Within r²SCAN+rVV10, Ge-doped m-ZrO2 (space group P21/c), 3.12 cat.% Ge, with uncompensated O vacancies at 1.56% of O sites (stress-free, one quasi-random Zr31GeO63 cell) is found to have an ECN(Ge) of 3.0, an average bond length of Ge of 1.961 Å, an ECN(Zr) of 6.6, an average bond length of Zr of 2.139 Å, an ECN(O) of 3.4 and an average bond length of O of 2.136 Å. Within r²SCAN+rVV10, Ge-doped antipolar orthorhombic Pbca ZrO2 with 6.25% of the cation sites occupied by Ge (clamped to the polar phase's (001) plane at +1% biaxial strain, in its own lowest orientation, one quasi-random Zr30Ge2O64 cell) is found to have an ECN(Ge) of 5.8, an average bond length of Ge of 1.956 Å, an ECN(Zr) of 6.7, an average bond length of Zr of 2.156 Å, an ECN(O) of 3.3 and an average bond length of O of 2.137 Å. polar orthorhombic (Pca21) Hf0.5Zr0.5O2 with Ge on 6.25% of the cation sites ((111) film at 0% biaxial strain, one quasi-random Hf15Zr15Ge2O64 cell) was studied in r²SCAN+rVV10, where its ECN(Ge) equals 5.6, its average bond length of Ge equals 1.919 Å, its ECN(Hf) equals 6.5, its average bond length of Hf equals 2.118 Å, its ECN(Zr) equals 6.6 and its average bond length of Zr equals 2.137 Å. Ge-doped antipolar orthorhombic Pbca ZrO2 with 18.8% of the cation sites occupied by Ge (stress-free, one quasi-random Zr26Ge6O64 cell) was studied in r²SCAN+rVV10, where its ECN(Ge) equals 5.3, its average bond length of Ge equals 1.888 Å, its ECN(Zr) equals 6.6, its average bond length of Zr equals 2.143 Å, its ECN(O) equals 3.0 and its average bond length of O equals 2.074 Å. antipolar orthorhombic (Pbca) ZrO2 with Ge on 3.12% of the cation sites (stress-free, one quasi-random Zr31GeO64 cell) was studied in r²SCAN+rVV10, where its ECN(Ge) equals 5.8, its average bond length of Ge equals 1.956 Å, its ECN(Zr) equals 6.8, its average bond length of Zr equals 2.148 Å, its ECN(O) equals 3.4 and its average bond length of O equals 2.138 Å. P21/c Hf0.5Zr0.5O2 co-doped with 6.25% Al and 3.12% Ge on the cation sublattice, charge-compensated by vacancies on 1.56% of O sites (stress-free, one quasi-random Zr15Hf14Al2GeO63 cell) was studied in r²SCAN+rVV10, where its ECN(Ge) equals 5.5, its average bond length of Ge equals 1.907 Å, its ECN(O) equals 3.3 and its average bond length of O equals 2.099 Å. Ge-doped o-ZrO2 (Pca2₁) at 12.5% of the cation sites, with the dopants layered in successive adjacent cation planes perpendicular to a (stress-free, Zr28Ge4O64 cell) was studied in r²SCAN+rVV10, where its ECN(Ge) equals 5.1, its average bond length of Ge equals 1.878 Å, its ECN(Zr) equals 6.6, its average bond length of Zr equals 2.140 Å, its ECN(O) equals 3.1 and its average bond length of O equals 2.092 Å. P21/c Hf0.25Zr0.75O2 with 3.12% of the cations replaced by Ge (stress-free, one quasi-random Zr24Hf7GeO64 cell) was studied in r²SCAN+rVV10, where its ECN(Ge) equals 5.7, its average bond length of Ge equals 1.932 Å, its ECN(Zr) equals 6.6, its average bond length of Zr equals 2.137 Å, its ECN(Hf) equals 6.7 and its average bond length of Hf equals 2.128 Å.